Formula	Space group	Theory	Remark	Highest zone-center phonon frequency [cm⁻¹]
tetragonal RbMgAgTe₂	I4̄m2	PBEsol+D3(BJ)	without LO-TO splitting	273